We ran transition-state theory on ωB97M-V//r2SCAN+rVV10 on the reaction SiH3(g) + H* → SiH4(g) (abstraction by a radical) at a surface Si atom on hydrogen-terminated Si(001)-2×1 surface (2.36 nm² surface cell) (remark: r2SCAN+rVV10 missed its lab check on barriers; a barrierless path may exist) and found that its log10 of the gas-surface reaction rate in s⁻¹ per free site at a reactant gas pressure of 1 Torr and 400 °C is 3.7, its log10 of the gas-surface reaction rate in s⁻¹ per free site at a reactant gas pressure of 1 Torr and 600 °C is 3.8, its log10 of the gas-surface reaction rate in s⁻¹ per free site at a reactant gas pressure of 1 Torr and 800 °C is 3.8, its log10 of the gas-surface reaction rate in s⁻¹ per free site at a reactant gas pressure of 1 Torr and 1000 °C is 3.9, its log10 k (s⁻¹) for barrier crossing from the adsorbed state, 400 °C is 11.2 and its log10 k (s⁻¹) for barrier crossing from the adsorbed state, 600 °C is 11.5.
When the etch step (*O)2Si(OH)2 + HF(g) → (*O)SiF(OH)2 + *OH (HF breaking the Si-O back bond) on amorphous SiO₂ surface with an OH density of 4.1 nm⁻² (Si site with initial Si–O bond lengths of 1.60, 1.63, 1.64 and 1.64 Å, cell area 1.45 nm²) is calculated with transition-state theory on rev-vdW-DF2//r2SCAN+rVV10 (remark: r2SCAN+rVV10 missed its lab check on barriers; one patch of a glass that a learned potential made; one site of one small amorphous model; the surface is metastable, as it has a lower form), the log10 of the rate of passing over the activation barrier in s⁻¹ per available site, gas reactant at 1 Torr, 25 °C is -5.4, the log10 of the rate of passing over the activation barrier in s⁻¹ per available site, gas reactant at 1 Torr, 250 °C is -2.0, the log10 of the rate of passing over the activation barrier in s⁻¹ per available site, gas reactant at 1 Torr, 600 °C is -0.1, the log10 k (k in s⁻¹) at 25 °C, starting from the adsorbed state is -4.6, the log10 k (k in s⁻¹) at 250 °C, starting from the adsorbed state is 2.6 and the log10 k (k in s⁻¹) at 600 °C, starting from the adsorbed state is 6.4.
We ran transition-state theory on HSE06-D3(BJ)//r2SCAN+rVV10 on the reaction SiHCl3(g) → SiHCl2* + Cl* (dissociative adsorption) at the two atoms of one dimer (bare Ge and bare Ge) on 2×1-reconstructed Si(001), otherwise H-terminated (2.36 nm² surface cell) (remark: r2SCAN+rVV10 missed its lab check on barriers) and found that its log10 of the gas-surface reaction rate in s⁻¹ per free site at a reactant gas pressure of 1 Torr and 400 °C is 1.7, its log10 of the gas-surface reaction rate in s⁻¹ per free site at a reactant gas pressure of 1 Torr and 600 °C is 1.6, its log10 of the gas-surface reaction rate in s⁻¹ per free site at a reactant gas pressure of 1 Torr and 800 °C is 1.6, its log10 of the gas-surface reaction rate in s⁻¹ per free site at a reactant gas pressure of 1 Torr and 1000 °C is 1.6, its log10 k (s⁻¹) for barrier crossing from the adsorbed state, 400 °C is 9.1 and its log10 k (s⁻¹) for barrier crossing from the adsorbed state, 600 °C is 9.7.